According to r2SCAN with half a core hole, an O atom (neighbours Ga at 1.98 Å (which has 6 O), In at 2.12 Å (5 O), In at 2.12 Å (5 O), Ga at 2.34 Å (5 O)) in amorphous In-Ga oxide (In:Ga = 1:2) (defect-free, quenched sample 2, 1 eV broadening, energy scale calibrated to ZnO's measured peak) (remark: such values missed their lab check; a learned potential made the glass) has an O K-edge absorption threshold (taken at a cross-section of 0.25 Mb) of 531.31 eV, an E_centroid (O K-edge XAS, 528–548 eV) of 538.98 eV, an energy of the 1st of 4 peaks in the oxygen K-edge X-ray absorption spectrum of 532.6 eV, an O K-edge absorption peak energy (2nd of 4 peaks) of 534.9 eV, an O K-edge absorption peak energy (3rd of 4 peaks) of 537.1 eV and an O K-edge XANES peak energy (peak 4 of 4) of 539.9 eV.
According to LAK with a full core hole on r2SCAN geometries, an O atom (neighbours Ga at 1.87 Å (which has 4 O), Zn at 1.92 Å (4 O), In at 2.21 Å (6 O)) in amorphous oxide with a metal composition of In:Ga:Zn = 1:4:1 (sample 1, generated by quenching, no defect introduced, smeared by 1 eV, energy axis anchored to the peak position measured for ZnO) (remark: such values missed their lab check; a learned potential made the glass) has an O K-edge absorption threshold (taken at a cross-section of 0.25 Mb) of 531.83 eV, an E_centroid (O K-edge XAS, 528–548 eV) of 538.35 eV, an energy of the 1st of 3 peaks in the oxygen K-edge X-ray absorption spectrum of 533.8 eV, an O K-edge absorption peak energy (2nd of 3 peaks) of 536.8 eV and an O K-edge absorption peak energy (3rd of 3 peaks) of 543.2 eV.
According to LAK with a full core hole on r2SCAN geometries, an O atom (neighbours Ga at 1.90 Å (which has 4 O), Ga at 1.94 Å (5 O), Zn at 2.12 Å (5 O), In at 2.17 Å (6 O)) in InGaZnO4 in a low-density amorphous state at 5.53 g/cm³ (sample 5, generated by quenching, no defect introduced, smeared by 1 eV, energy axis anchored to the peak position measured for ZnO) (remark: such values missed their lab check; a learned potential made the glass) has an O K-edge absorption threshold (taken at a cross-section of 0.25 Mb) of 532.53 eV, an E_centroid (O K-edge XAS, 528–548 eV) of 538.92 eV, an energy of the 1st of 2 peaks in the oxygen K-edge X-ray absorption spectrum of 534.4 eV and an O K-edge absorption peak energy (2nd of 2 peaks) of 543.6 eV.
At the LAK with a full core hole on r2SCAN geometries level, an O atom (neighbours Ga at 1.90 Å (which has 5 O), Zn at 1.90 Å (4 O), Zn at 1.95 Å (4 O)) in a-GaZnO (Ga:Zn = 2:1) (sample 2, generated by quenching, no defect introduced, smeared by 1 eV, energy axis anchored to the peak position measured for ZnO) (remark: such values missed their lab check; a learned potential made the glass) shows an O K-edge absorption threshold (taken at a cross-section of 0.25 Mb) of 531.81 eV, an E_centroid (O K-edge XAS, 528–548 eV) of 538.49 eV, an energy of the 1st of 3 peaks in the oxygen K-edge X-ray absorption spectrum of 535.1 eV, an O K-edge absorption peak energy (2nd of 3 peaks) of 538.7 eV and an O K-edge absorption peak energy (3rd of 3 peaks) of 544.8 eV.
At the r2SCAN with half a core hole level, an O atom (of a hydroxyl; neighbours Ga at 1.91 Å (which has 5 O), In at 2.37 Å (6 O); H at 0.974 Å; 0.97 Å from the defect) at interstitial H (charge +1; as a hydroxyl; nearest metals Ga at 2.3 Å, Ga at 2.6 Å, In at 2.6 Å, In at 3.0 Å and Ga at 3.0 Å) in amorphous oxide with a metal composition of In:Ga:Zn = 2:3:1 (1 eV broadening, energies calibrated against the measured ZnO peak) (remark: such values missed their lab check; a learned potential made the glass) shows an O K-edge absorption threshold (taken at a cross-section of 0.25 Mb) of 533.22 eV, an E_centroid (O K-edge XAS, 528–548 eV) of 539.92 eV, an energy of the 1st of 3 peaks in the oxygen K-edge X-ray absorption spectrum of 534.8 eV, an O K-edge absorption peak energy (2nd of 3 peaks) of 538.9 eV and an O K-edge absorption peak energy (3rd of 3 peaks) of 540.7 eV.
At the r2SCAN with half a core hole level, an O atom (neighbours Ga at 1.81 Å (which has 4 O), Zn at 1.93 Å (4 O), Zn at 2.02 Å (5 O), Zn at 2.10 Å (5 O)) in amorphous Ga-Zn oxide (Ga:Zn = 1:2) (defect-free, quenched sample 3, 1 eV broadening, energy scale calibrated to ZnO's measured peak) (remark: such values missed their lab check; a learned potential made the glass) shows an O K-edge absorption threshold (taken at a cross-section of 0.25 Mb) of 532.11 eV, an E_centroid (O K-edge XAS, 528–548 eV) of 539.40 eV, an energy of the 1st of 4 peaks in the oxygen K-edge X-ray absorption spectrum of 535.0 eV, an O K-edge absorption peak energy (2nd of 4 peaks) of 537.2 eV, an O K-edge absorption peak energy (3rd of 4 peaks) of 540.4 eV and an O K-edge XANES peak energy (peak 4 of 4) of 542.4 eV.
At the r2SCAN with a full core hole level, an O atom (neighbours In at 2.08 Å (which has 5 O), In at 2.09 Å (4 O), In at 2.18 Å (6 O); 2.61 Å from the defect) at an O vacancy (charge 0; the missing O was bonded to 3 In and 1 Zn; nearest metals In at 1.7 Å, Zn at 1.9 Å, In at 2.5 Å, In at 2.6 Å and In at 3.2 Å) in amorphous oxide with a metal composition of In:Ga:Zn = 2:1:3 (1 eV broadening, energies calibrated against the measured ZnO peak) (remark: such values missed their lab check; a learned potential made the glass; includes a lasting rearrangement of the glass) shows an O K-edge absorption threshold (taken at a cross-section of 0.25 Mb) of 530.70 eV, an E_centroid (O K-edge XAS, 528–548 eV) of 538.54 eV, an energy of the 1st of 3 peaks in the oxygen K-edge X-ray absorption spectrum of 533.0 eV, an O K-edge absorption peak energy (2nd of 3 peaks) of 537.7 eV and an O K-edge absorption peak energy (3rd of 3 peaks) of 539.3 eV.
According to r2SCAN with a full core hole, an O atom (neighbours Ga at 1.84 Å (which has 4 O), Ga at 2.05 Å (5 O), In at 2.21 Å (6 O), In at 2.43 Å (6 O); 2.68 Å from the defect) at an O vacancy (charge 0; the missing O was bonded to 1 In and 2 Ga; nearest metals Ga at 1.5 Å, In at 2.1 Å, Ga at 2.1 Å, In at 3.0 Å and In at 3.5 Å) in a-InGaO (In:Ga = 2:1) (1 eV broadening, energies calibrated against the measured ZnO peak) (remark: such values missed their lab check; a learned potential made the glass) has an O K-edge absorption threshold (taken at a cross-section of 0.25 Mb) of 532.23 eV, an E_centroid (O K-edge XAS, 528–548 eV) of 538.28 eV, an energy of the 1st of 2 peaks in the oxygen K-edge X-ray absorption spectrum of 534.3 eV and an O K-edge absorption peak energy (2nd of 2 peaks) of 540.8 eV.
According to r2SCAN with half a core hole, the mean spectrum of 8 random O atoms in a-InZnO (In:Zn = 2:1) (sample 7, generated by quenching, no defect introduced, smeared by 1 eV, energy axis anchored to the peak position measured for ZnO) (remark: such values missed their lab check; a learned potential made the glass) has an O K-edge absorption threshold (taken at a cross-section of 0.25 Mb) of 531.29 eV, an E_centroid (O K-edge XAS, 528–548 eV) of 538.38 eV, an energy of the 1st of 2 peaks in the oxygen K-edge X-ray absorption spectrum of 533.5 eV and an O K-edge absorption peak energy (2nd of 2 peaks) of 537.0 eV.
According to r2SCAN with a full core hole, an O atom (neighbours Ga at 1.85 Å (which has 4 O), In at 2.19 Å (6 O), In at 2.22 Å (4 O); 3.24 Å from the defect) at an O vacancy (charge 0; the missing O was bonded to 3 In and 1 Zn; nearest metals In at 1.9 Å, Zn at 1.9 Å, In at 2.1 Å, In at 3.2 Å and Zn at 3.5 Å) in amorphous oxide with a metal composition of In:Ga:Zn = 3:2:1 (1 eV broadening, energies calibrated against the measured ZnO peak) (remark: such values missed their lab check; a learned potential made the glass; it may ionize in a larger cell) has an O K-edge absorption threshold (taken at a cross-section of 0.25 Mb) of 531.60 eV, an E_centroid (O K-edge XAS, 528–548 eV) of 538.10 eV, an energy of the 1st of 3 peaks in the oxygen K-edge X-ray absorption spectrum of 533.7 eV, an O K-edge absorption peak energy (2nd of 3 peaks) of 535.6 eV and an O K-edge absorption peak energy (3rd of 3 peaks) of 544.5 eV.